Crystal & Symmetry & System & Method & Conduction-band effective mass [m0] \\
\hline
Hg$_{3}$Cd$_{5}$Te$_{8}$ & Cm, #8 & - & TASK & 0.08 \\
Ga$_{3}$InO$_{6}$ & Cm, #8 & -2% biaxial strain in the (010) plane & r2SCAN & 0.24 \\